Calculated properties

abstraction HfF4(g) + CH3(g) → HfF3(g) + CH3F(g)
functional: ωB97X-D3(BJ)
internuclear separation of the reacting Hf–F bond in the first reactant: 1.90 Å
first-reactant Mayer bond order for the Hf–F bond that undergoes reaction: 0.98
Hirshfeld charge of Hf in the first reactant: 1.07 e